First-principles data

Mn2Fe3Al3 [Immm], (112) surface plane
functional: DFT-r2SCAN
surface energy γ: 1.95 J/m2

BiScO4 [P2/c]
functional: DFT-r2SCAN
ε_∞: 5.42
minimum optical phonon frequency at q = 0: 117 cm-1
maximum zone-center phonon frequency with LO-TO splitting: 689 cm-1
mean wavenumber of the polar vibrational modes: 256 cm-1

NdBr2Cl [Pm]
functional: r2SCAN+rVV10
ρ: 5.01 g/cm^3
energy relative to competing phases: 5 meV/atom

Ho2Al2Ge3 [C2/m], (100) surface plane
functional: DFT-r2SCAN
work function Φ: 4.04 eV

inverse perovskite Ti3InC
functional: r2SCAN, with independent particles
thin-film extinction coefficient (k) at λ = 365 nm: 2.34
film refractive index at 365 nm: 2.37

Ba3V2O8 [R-3m]
functional: r2SCANh
enthalpy of formation: -3.16 eV/atom

SrBiO2Cl [Cmcm]
functional: DFT-HSE06
frequency of the highest optical mode at Γ calculated with the HSE06 hybrid functional, neglecting LO–TO splitting: 585 cm-1
Raman scattering efficiency of the strongest peak above 50 cm⁻¹ (HSE06): 137.3 10⁻⁹ per cm and steradian
total Raman dS/dΩ (HSE06, non-LO modes with ω > 50 cm⁻¹): 557.4 10⁻⁹ per cm and steradian
strongest-peak-to-total Raman area ratio A_peak/A_total (HSE06): 25 %

Y2Ni3Si5 [Ibam]
functional: DFT-r2SCAN
enthalpy of formation: -0.81 eV/atom